First-principles data

Crystal & System & Functional & Remark & E$_{m}$ (10 Å, from lowest-energy site) [eV] \\
\hline
interstitial V in amorphous SiO$_{2}$ & q = +1, mean over supercells & DD-PBE0 on r²SCAN geometries & the same calculation in r2SCAN missed its lab check; a learned potential made the glass & 0.79 \\
one Na atom dissolved in the fluorosilicate dielectric (SiOF) with 7% F & q = +1, mean over supercells & r²SCAN+rVV10 on r²SCAN geometries & not checked against measurements; the glass is a bond-switching model & 0.46 \\